{"compound": "AlGa6InN8", "space_group": "P3m1, #156", "system": "neutral gallium vacancy (site 2 of 6), simulation box of 48 atoms", "method": "PBEsol", "remark": "doubtful: the moment doesn't fit the electron count, so bands are partly filled on this k-mesh", "total spin moment per cell [μ_B]": 2.53, "highest spin moment of any atom [μ_B]": 0.486}
{"compound": "BiScBa2O6", "space_group": "R-3, #148", "system": "nitrogen replacing oxygen, substituted fraction x = 1/18", "method": "PBEsol", "total spin moment per cell [μ_B]": 1, "highest spin moment of any atom [μ_B]": 0.674}